Crystal	Symmetry	Case	Theory	Remark	Theoretical strength in uniaxial strain estimated at the r2SCAN peak-stress strain [GPa]
CdTe	F-43m	one-dimensional strain normal to (110), laterally clamped	HSE06 on r2SCAN geometries	not checked against measurements; in r2SCAN an instability sets in before the peak	6.67